We ran r²SCAN+rVV10 on a (111)-oriented surface of CaHg2Cd3F12 (Pmm2, orthorhombic) and found that its surface energy is 0.71 J/m².
When Cs2HfSBr4 (P4/mmm) is calculated with r²SCAN+rVV10, the net moment is 0.00 μB per atom.
We ran r2SCAN meta-GGA on CsLaCo2Ni2Ge4 (P-4m2, tetragonal) and found that its largest atomic moment is 1.50 μB, its magnetisation is 0.00 T, its size of the spin polarisation at Fermi level is 0.00 % and its lead of parallel spins over the best other order is -29 meV per magnetic atom.
We ran r²SCAN+U on NiMn2TiO6 (R3, rhombohedral) and found that its net moment is 0.00 μB per atom.
When La2YB3O9 (C2/c, monoclinic) is calculated with r2SCAN meta-GGA, the density is 4.99 g/cm³, the energy above competing phases is 36 meV/atom and the cohesive energy is 7.03 eV/atom.
When LaRhZnSi2 (I-4m2, tetragonal) is calculated with r2SCAN meta-GGA, the volume is 17.8 Å³ per atom.
When K2ZnBe2Te4 (Pnma, orthorhombic) is calculated with r²SCAN+rVV10, the energy of formation is -0.72 eV per atom.
When Sc7IrBr12 (R-3, rhombohedral) is calculated with r²SCAN+rVV10, the shear modulus is 19 GPa and the Young's modulus is 47 GPa.
When pyrochlore yttrium hafnate (Fd-3m, cubic) is calculated with an optimally tuned hybrid with spin-orbit coupling, the calculated band gap is 5.53 eV.
When a (100)-oriented surface of Na5Mg10In4GaTe20 (I-4, tetragonal) is calculated with r²SCAN+rVV10 (remark: perhaps lowered by a distortion), the surface energy is 0.50 J/m².
We ran r2SCAN meta-GGA on RbAu5 (P6/mmm, hexagonal) and found that its energy of formation is -0.21 eV per atom.
When a (001)-oriented surface of Mg13TeS12 (C2/m, monoclinic) is calculated with r2SCAN meta-GGA, the surface energy is 0.36 J/m².
We ran r2SCAN meta-GGA on a (100)-oriented surface of Gd3NTe3 (Pnma, orthorhombic) and found that its ionization potential is 5.01 eV.
When TlLu7Ge4O20 (Pc, monoclinic) (gap: HSE06) is calculated with the Bethe-Salpeter equation (on r²SCAN's bands), the binding energy of the lowest singlet exciton by the Bethe-Salpeter equation is 0.742 eV, the total oscillator strength of the first bright exciton is 0.12 per nm³, the best-polarised oscillator strength of the first bright exciton is 0.4 per nm³ and the height of the lowest singlet exciton above the lowest triplet is 407.1 meV.
We ran r2SCAN meta-GGA on a (10-14)-oriented surface of Sc2GeSe (R-3m, rhombohedral) and found that its work function is 4.10 eV.
We ran r2SCAN meta-GGA on the (001) surface of V6Ni20ZnGa (P21/m) and found that its work function is 4.78 eV.
We ran PBEsol, at the excited state's structure on Ca3Gd9Al13Si7O44N4 (C2, monoclinic) and found that its depth of Ce³⁺'s 5d level below the conduction band is 0.64 eV.
We ran HSE06 hybrid DFT on Ga3AlO6 (P21/m, monoclinic) (carriers: electrons) and found that its least vertical distance from the electrons' band to the next, near its edge, in HSE06 is 1.64 eV and its least vertical distance from the electrons' band to the next, near its edge, in HSE06, up to 5 eV is 1.64 eV.
We ran r²SCAN+rVV10 on CdZnS2 (Pmc21, orthorhombic) and found that its energy of formation is -0.87 eV per atom.
We ran r²SCAN+rVV10 on Li2Pd2In (R-3m) and found that its volume is 15.4 Å³ per atom.
When Bi3O4I (P4/mmm, tetragonal) is calculated with r2SCAN meta-GGA, the electronic permittivity by r2SCAN is 6.67.
We ran r2SCAN meta-GGA on Ba32Ga12O (P1, triclinic) and found that its net moment is 0.05 μB per atom.
When SnNbS2 (P21/c, monoclinic) is calculated with r²SCAN+rVV10, the net moment is 0.00 μB per atom.
When a (001)-oriented surface of La2Pd6Si (Immm, orthorhombic) is calculated with r2SCAN meta-GGA, the surface energy is 1.34 J/m².
We ran r²SCAN+rVV10 on LiTl5Ag4S10 (C2/m, monoclinic) and found that its net moment is 0.00 μB per atom.
When MgNiMn3O8 (R-3m, rhombohedral) is calculated with r²SCAN+U, the energy of formation is -1.94 eV per atom.
When Ca16La7Sb8AsO48 (P1) is calculated with r²SCANh, the calculated band gap is 4.42 eV.
When Pb3SnO6 (R3, rhombohedral) is calculated with r2SCAN meta-GGA, the bulk modulus is 112 GPa.
When LiNbO3-type LiReO3 is calculated with r2SCAN meta-GGA, the net moment is 0.00 μB per atom.
When LaRuPtSi2 (P4/nmm, tetragonal) is calculated with r2SCAN meta-GGA, the volume is 17.9 Å³ per atom.
When CsAg2Te2 (Pnma, orthorhombic) is calculated with r2SCAN meta-GGA, the adsorption energy of COOH by r2SCAN is -0.83 eV, the adsorption energy of HCOO by r2SCAN is -0.78 eV and the adsorption energy of COOH less that of HCOO by r2SCAN is -0.06 eV.
When a (120)-oriented surface of HgBe3Te4 (Pmn21, orthorhombic) is calculated with r²SCAN+rVV10, the surface energy is 0.41 J/m².